Simulation summary

| crystal | space group | case | method | remark | result |
|---|---|---|---|---|---|
| RuCpEt(CO)2 adsorbed on hydroxylated anatase TiO2(001), with 4.7 terminal OH per nm² | - | coverage 0.78 per nm², intact | r²SCAN+rVV10 | the real surface's reconstruction is left out | energy cost of deforming the surface to its adsorbed geometry 0.03 eV; adsorbate strain energy (distortion/interaction analysis) 0.02 eV; adsorbate-surface interaction energy E<sub>int</sub> at the adsorbed geometry -0.86 eV; nonlocal correlation contribution to the adsorption energy (dispersion) -0.49 eV |
| step in which adsorbed CH<sub>3</sub>N(CH<sub>3</sub>)CHC(CH<sub>2</sub>)O and adsorbed O react to give adsorbed CH<sub>3</sub>N(CH<sub>2</sub>)CHC(CH<sub>2</sub>)O and adsorbed OH on Cu(111) | - | - | harmonic transition-state theory on RPBE//rev-vdW-DF2 | - | common logarithm of the rate constant of the forward reaction in s⁻¹ per site, at 200 °C and unit coverages 9.5; common logarithm of the rate constant of the forward reaction in s⁻¹ per site, at 300 °C and unit coverages 10.2; common logarithm of the rate constant of the forward reaction in s⁻¹ per site, at 400 °C and unit coverages 10.7; base-10 logarithm of the per-site reverse rate constant in s⁻¹ at 300 °C and unit coverages 11.1 |
| clean Ru(0001) | - | reaction PhPO3H2 → C6H6O3P* + H* (by C-H scission; PhPO3H2 = phenylphosphonic acid), simulation cell cross-section 1.01 nm² | r²SCAN+rVV10 | - | C–H separation at the saddle point for the bond that breaks 1.63 Å; lower limit of the transition-state imaginary frequency 892 cm-1 |
| 4H-silicon carbide | - | substitutional B impurity at the Si site neighboring a substitutional F impurity at the C site, 4H polytype, charge 0, on the C site with 4 Si at 1.89 Å and the Si site with 4 C at 1.89 to 1.90 Å, atom: Si with 1 F at 1.64 Å and 3 C at 1.83 to 1.85 Å, 1.6 Å from the defect | HSE06 ΔSCF on r²SCAN geometries | such values missed their lab check; the frozen core may make Si's shifts 10 to 20% too large | Si 2p binding energy shift with respect to the corresponding site in the pristine bulk 0.79 eV; Si 2p XPS chemical shift vs. the mean of all silicon sites in the defect-free crystal 0.77 eV |
| low-density amorphous InGaZnO<sub>4</sub> (mass density 4.75 g/cm³) containing an H_i defect | - | site average | HISS | a learned potential made the glass; not checked against measurements; some of its traps are shallow in r2SCAN, and may ionise in a larger cell | energy of a hydroxyl with two nearby trapped electrons relative to the hydride in charge state -1 -0.38 eV |
| gas-phase dissociative ionization e⁻ + PH2(OtBu) → PH2 + OtBu⁺ (rearranged) + 2 e⁻ | - | - | r²SCAN-D4//ωB97X-D3(BJ) | not checked against measurements | E<sub>th</sub> (thermochemical, 0 K) 8.99 eV |
| Na atom dissolved interstitially in amorphous Zn<sub>2</sub>SiO<sub>4</sub> | - | E<sub>F</sub> at midgap | DFT (r2SCAN) | not checked against measurements; a learned potential made the glass | charge state with the lowest formation energy 1 e |
| adsorbate-free Si(100) with buckled Si-Si dimers in a p(2×2) arrangement | - | C atom (bonded to 2 F and C, and to Si of the surface; one of 2 alike) of intact adsorbed hexafluorobutadiene, surface coverage 0.85 nm⁻² | r²SCAN on r²SCAN+rVV10 geometries | - | initial-state Bader charge of C (no core hole) 0.62 e; Bader charge on C in the core-hole state, including the charge of the hole 0.05 e; change in adsorbate Bader electron population from the ground state to the core-hole state (overestimates electron transfer) 0.45 |
| gas-phase reaction Ir(C5Me5)(chd) + NH3 → Ir(NH2)(chd) + C5Me5H | - | chd: 1,3-cyclohexadiene | r²SCAN-D4//PBE0-D3(BJ) | not checked against measurements | reaction enthalpy at 298 K 184.2 kJ/mol |
| bare W(110) | - | reaction [C4H7O]* + Hf(MeCp)2Me(OMe) → Me* + [C4H7O]Hf(MeCp)2(OMe)* (Hf(MeCp)2Me(OMe) = methoxo(methyl)bis(methylcyclopentadienyl)hafnium) at a full inhibitor layer of butanal (bound by butanal → C4H7O* + ½ H2; 4.0 per nm²), less one molecule per cell,, 1.48 nm² cell, gas at 10 Pa | transition-state theory on optB88-vdW//r²SCAN+rVV10 | not checked against measurements; from a constrained structure, not a true saddle; the product can fall back, so it assumes a further step that takes 1 s; with estimated vibrations | log10 of the net turnover frequency in s⁻¹ at 150 °C, neglecting competing reactions -4.2; log10 of the net turnover frequency in s⁻¹ at 250 °C, neglecting competing reactions -5.9; log10 of the net turnover frequency in s⁻¹ at 350 °C, neglecting competing reactions -7.7 |
| the reaction H2* + Cl* → HCl* + H* on Mo(110) precovered with 8.9 Cl per nm² | - | 1.12 nm² cell | harmonic transition-state theory on r²SCAN+rVV10//rev-vdW-DF2 | the same calculation in rev-vdW-DF2 missed its lab check on clean surfaces' barriers; the layer rearranges into a higher form than its reference, and a lower one may exist; the barrier may be too high, as the path starts above the reactants' lowest state | base-10 logarithm of the per-site reverse rate constant in s⁻¹ at 300 °C and unit coverages 4.3 |
| CsCl-type NiAl(110) carrying a lone C adsorbate in every surface cell | - | surface cell area 93 Å² | DFT (r2SCAN) | not checked against measurements | k∥-conserving fraction of electron reflection 0.57; probability of electron reflection into another band 0.03 |
| a-HfO<sub>2</sub> with an OH site density of 6.7 sites/nm² | - | reaction CH3O3S* + H* → MeSO3H at a full inhibitor layer of methanesulfonic acid (bound by MeSO3H + OH* → CH3SO3* + H2O; 4.2 per nm²), simulation cell cross-section 1.19 nm² | rev-vdW-DF2//r²SCAN+rVV10 | r2SCAN+rVV10 missed its lab check on layers' densities and losses; a higher saddle may lie on the way; one patch of a glass that a learned potential made | activation barrier 1.15 eV |
| a-SiO<sub>2</sub> with an OH site density of 4.1 sites/nm² | - | reaction [C2H2N3]* + Ru(tmm)(CO)3 → [C2H2N3]Ru(tmm)(CO)2* + CO (Ru(tmm)(CO)3 = tricarbonyl(trimethylenemethane)ruthenium) at a full inhibitor layer of 1,2,4-triazole (bound by triazole + OH* → C2H2N3* + H2O; 3.4 per nm²), at a gas pressure of 10 Pa, in a 1.45 nm² simulation cell | transition-state theory on r²SCAN+rVV10 | not checked against measurements; an unconfirmed saddle; one patch of a glass that a learned potential made; the slab has a lower form; with estimated vibrations | Arrhenius activation energy E<sub>a</sub> with the adsorbed state as initial state, T = 250 °C 1.80 eV; log₁₀ of the Arrhenius prefactor for the surface reaction starting from the adsorbed state, in s⁻¹, at 250 °C 11.9; log10[k(250 °C)/s⁻¹] for the adsorbed precursor state reacting -5.4; log k<sub>b</sub> (base 10, backward reaction, s⁻¹) at 250 °C 4.5; base-10 logarithm of the reactive sticking coefficient, 250 °C -18.3 |
| interstitial O<sub>2</sub> molecule in amorphous In-Ga-Zn oxide (In:Ga:Zn = 5:1:3) | - | averaged over sites neighbouring voids | hybrid DFT (HSE06) | a learned potential made the glass; not checked against measurements, and a related check on crystals missed; the sites that gave a value needn't be typical | effective correlation energy U_eff 0.41 eV |
| the reaction Si2H6* → SiH3SiH2* + H* on Si-terminated tetragonal MoSi2(112) precovered with 19.4 Mo per nm² | - | 1.24 nm² cell | r²SCAN+rVV10//rev-vdW-DF2 | the same calculation in rev-vdW-DF2 missed its lab check on clean surfaces' barriers; the surface itself rearranges; the layer rearranges into a lower form than its reference; only an estimate, as no saddle converged | transition-state energy referenced to the vapour-phase reactant -3.48 eV |
| pseudomorphic Co on Ag(110) | - | - | DFT-PBEsol | the same calculation in r2SCAN+rVV10 missed its lab check on wetting | ΔE per atom for adding monolayer 1 from unstrained bulk metal (< 0 for wetting) 1.81 eV; formation energy of the first monolayer per unit area, from the bulk metal and the bare substrate 2.50 J/m²; per-atom atomization energy of the first adsorbed monolayer, to free atoms and the bare substrate 4.01 eV; energy per atom to bury the first monolayer beneath the top substrate layer -0.25 eV |
| an isolated pair of neutral Ru and Hg atoms | - | lowest electronic state found, relative to the separate atoms | scalar-relativistic ωB97M-V | not checked against measurements | energy relative to the separated atoms at R = 1.5 Å 33.82 eV; energy relative to the separated atoms at R = 1.6 Å 22.52 eV; energy relative to the separated atoms at R = 1.8 Å 9.655 eV; energy relative to the separated atoms at R = 2 Å 3.638 eV; energy relative to the separated atoms at R = 2.2 Å 1.112 eV; energy relative to the separated atoms at R = 2.4 Å 0.187 eV |
| gaseous Ti2(C6H18N4Si)2(NMe2)4 in the saturated vapor over solid Ti2(C6H18N4Si)2(NMe2)4 (C6H18N4Si has SMILES CN(C)[Si]([N-2])(N(C)C)N(C)C) | - | molecular crystal, space group P-1, 1 formula unit per primitive cell | rev-vdW-DF2 | this method missed its lab check on differences between like compounds; melting and decomposition are ignored; this method overstates metal-organics' vapor pressures, on average over tenfold; this functional's sublimation energies depend on the pseudopotentials | mole fraction at T(P<sub>vap</sub> = 1 Torr) 1 |
| adsorbed CH<sub>3</sub>C(C)O on Ni(111) | - | - | optB88-vdW//rev-vdW-DF2 | the same calculation in rev-vdW-DF2 missed its lab check | formation energy w.r.t. CH<sub>4</sub>(g) + H<sub>2</sub>O(g) + H<sub>2</sub>(g) 3.14 eV |
| a-InGaO (In:Ga = 3:1) | - | In atom (bonded to 6 O; 3.63 Å from the defect) at an O vacancy (charge +2; the missing O was bonded to 2 In and 1 Ga; nearest metals In at 2.5 Å, In at 2.6 Å, Ga at 2.9 Å, Ga at 3.1 Å and In at 3.5 Å) | HSE06 on r²SCAN geometries | such values missed their lab check, which had only other elements; a learned potential made the glass | ¹¹⁵In NQCC (C_Q) 210 MHz |
| pentatungsten trisilicide (W<sub>5</sub>Si<sub>3</sub>) | I4/mcm | W self-interstitial, displacing one Si atom from its lattice site | DFT (r2SCAN) | - | Ω<sub>rel</sub> (supercell size: 192 sites) 22.8 Å^3; shortest defect–Si distance 2.45 Å |
| zinc blende indium phosphide | - | missing P atom, spin state with total moment 1 μB for defect charge +2 and 0 μB for defect charge +1 | r²SCAN + one-dimensional multiphonon theory with HSE06 coupling | one charge is never the lowest (negative U); one vibration describes it poorly; one charge would lose its carrier to a band; other routes probably dominate; such values missed their lab check badly, and real capture can be far faster | direct multiphonon-emission cross section for conduction-band electron capture at 300 K, q = +2 1.9e-18 cm² |
| rutile TiO2 with 1 Ba for Ti and 2 interstitial H in 16 formula units | - | lowest arrangement found, stress-free, space group P1 | r²SCAN+rVV10 | not checked against measurements; the rutile cell is partly reconstructed; the rutile cell can't hold a distortion that may lower it | average Ti bond length 1.937 Å; shortest Ti–ligand distance 1.801 Å; Ti-site ECoN 5.3; largest titanium shift from the ideal position 0.41 Å; average Ba bond length 2.444 Å; shortest Ba–ligand distance 2.383 Å |